Calculated properties

| Formula | Space group | Case | Method | Remark | Highest-frequency Γ mode without LO–TO splitting [cm⁻¹] |
|---|---|---|---|---|---|
| Ge3C | P6_3mc, #186 | - | PBEsol | without LO-TO splitting | 621 |
| CuAlCl4 | P-42c | +1% uniaxial strain along [001] | PBEsol | without LO-TO splitting | 501 |
| FePI | Pmn2_1, #31 | uniaxial strain ∥ [010]: +2% | MACE-MPA-0 (machine-learned potential) | doubtful: it relaxed to a cell whose proportions differ from the given one's by over 8%; without LO-TO splitting | 256 |
| B1 HfC | - | +1.5% strain along [001], no Poisson relaxation | PBEsol | without LO-TO splitting | 457 |